Computed values

According to DFT (LDA), Ti₃MoC₃N (space group No. 160) has a density of states within about 0.2 eV of the Fermi level of 0.379 states/eV per atom.
At the r2SCAN+rVV10 level, MgY₂Sc (space group No. 123) shows a density of states within about 0.2 eV of the Fermi level of 1.489 states/eV per atom and a mean Fermi velocity of 1.642 10⁵ m/s.
At the DFT-r2SCAN level, the (010) surface of LuWO4 (space group P2/c) (11.0 Å film) shows a density of states within about 0.2 eV of the Fermi level of 0.476 states/eV per atom.
According to DFT-HSE06, the (101̄0) surface of La₆In₂Sb (space group No. 189) (thickness t = 7.5 Å) has a density of states within about 0.2 eV of the Fermi level of 1.298 states/eV per atom.